First-principles data

| Compound | Space group | System | Theory | Remark | Result |
|---|---|---|---|---|---|
| LuIr3B2 | P6/mmm | (10-10) top surface, current along [0001], single crystal with fully diffuse surfaces | RPBE + a Boltzmann size-effect model | not checked against measurements; its bulk resistivity comes from a calculation that missed its lab check; the phonons aren't converged; the lattice has imaginary phonons at 295 K in one or more functionals | thin-film resistivity at 295 K and 5 nm thickness 32.3 μΩ cm; thin-film resistivity at 295 K and 10 nm thickness 30.4 μΩ cm; thin-film resistivity at 295 K and 20 nm thickness 29.5 μΩ cm |
| the gas-phase reaction Al(nPr)3 → AlH(nPr)2 + propene | - | - | ωB97M-V//PBE0-D3(BJ) | this method missed its lab check | ΔH‡_298K for a single step 118.3 kJ/mol; one-step Gibbs energy of the transition state relative to the reactants at 298 K and 1 bar 118 kJ/mol; one-step Gibbs energy of the transition state relative to the reactants at 500 K and 1 bar 117 kJ/mol; one-step Gibbs energy of the transition state relative to the reactants at 700 K and 1 bar 116 kJ/mol |
| amorphous InGaZnO_x (In/Ga/Zn molar ratio 3/1/2) | - | In atom (bonded to 4 O and 1 H; to 5 O without the defect; 1.87 Å from the defect) at an O vacancy holding one H (charge -1; as H on metal; the missing O was bonded to 4 In; nearest metals In at 1.9 Å, In at 2.0 Å, In at 2.3 Å, In at 2.3 Å and Ga at 3.5 Å) | HSE06 on r2SCAN geometries | such values missed their lab check, which had only other elements; a learned potential made the glass; metals trap two of the electrons, and in HSE06 such forms are almost never as stable as charge +1 | C_Q (e²qQ/h) of ¹¹⁵In -101 MHz |
| product complex of the gas-phase abstraction WH2Cp2 + H → WHCp2 + H2 | - | calculated as a doublet | r2SCAN-D4//ωB97X-D3(BJ) | not checked against measurements; strong spin-orbit coupling is left out | enthalpy minus the summed enthalpies of the isolated reactants, all at 298 K -128.3 kJ/mol |
| rhombohedral dibismuth tritelluride | - | F substitutional on Te, lattice site of multiplicity 3 and Wyckoff letter a, bonded to 6 Bi, bond lengths averaging 3.27 Å | hybrid DFT (HSE06) | spin-orbit coupling matters here, and is left out; this method missed its lab check | E(+/-) - E_VBM 0.72 eV; E_CBM - E(+/-) 0.12 eV |
| bare W(110) versus amorphous Si3N4 with surface densities of 4.3 nm⁻² NH2 and 4.3 nm⁻² NH | - | initial uptake of MoCl5 after the inhibitor 1,2,4-triazole (100 Pa; a full layer wherever it stays), partial pressure of the precursor: 10 Pa | transition-state theory on r2SCAN+rVV10 (no better than guessing on published processes) | this method missed its lab check on sticking probabilities; first steps on ideal surfaces, not a film's selectivity; one patch of a glass that a learned potential made; the slab has a lower form; this approach missed its lab check on selectivity; uptake on Si3N4 may be too high; uptake on W(110) may be too high | log10 of the W(110)/Si3N4 uptake rate ratio at 250 °C 0.0; log10 of the W(110)/Si3N4 uptake rate ratio at 400 °C 0.1; log10 of the W(110)/Si3N4 uptake rate ratio at 550 °C 0.5 |
| the reaction MoO2I2* + Al* → MoO2I* + AlI* on Mo(321) | - | - | r2SCAN+rVV10//rev-vdW-DF2 | this method puts whole depositions too far uphill | reaction energy relative to isolated adsorbed species, without coadsorbate interactions 0.17 eV |
| SnO2 (P42/mnm) doped on the Sn site at an atomic ratio Ta/(Ta + Sn) = 3.12% (8.6×10²⁰ cm⁻³) | - | non-SOC calculation, ordered array of neutral impurities, host at its undoped r2SCAN lattice constants | TASK on r2SCAN geometries | not checked against measurements | calculated band gap of the pristine host 2.652 eV |
| As in place of one N atom 0.8 Å below the N-terminated ε-TaN(10-11) surface | - | As does not stay on-site when relaxed | rev-vdW-DF2 | - | height of the arsenic atom over the uppermost atoms of the pristine surface 0.98 Å; off-site displacement of As 1.82 Å; As–Ta NN distance 2.56 Å; As–N NN distance 2.99 Å; Bader net atomic charge Q(As) -0.73 e; maximum relaxation distance of any host atom 0.17 Å |
| bare TiN(100) surface | - | F atom (in C5H2F5O2; bonded to C, and to Ti of the surface) of reacted hexafluoroacetylacetone (enol) (split into C5H2F5O2 (on Ti) and F (on Ti)), adsorbed at a surface density of 0.86 × 10¹⁴ per cm² | PBEsol ΔSCF on r2SCAN+rVV10 geometries | its lab check passed, but had no case like this; other products may be lower | BE(F 1s) relative to the Fermi edge with single-line experimental calibration 687.84 eV |
| interstitial H in amorphous In-Ga oxide (In:Ga = 2:1) | - | - | DD-PBE0 | a learned potential made the glass; not checked against measurements; some of its traps are shallow in r2SCAN, and may ionise in a larger cell | std. dev. across sites of the relative energy of OH with two neighboring trapped electrons vs. the hydride (charge -1) 0.48 eV |
| amorphous InGaZnO4 (a-InGaZnO4) | - | In atom (bonded to 5 O; 3.30 Å from the defect) at interstitial H (charge +1; as a hydroxyl; nearest metals Ga at 2.5 Å, In at 2.6 Å, In at 2.8 Å, Zn at 2.8 Å and Ga at 2.8 Å) | DFT (r2SCAN) | such values missed their lab check, which had only other elements; a learned potential made the glass | C_Q (e²qQ/h) of ¹¹⁵In 226 MHz; η (EFG) 0.07 |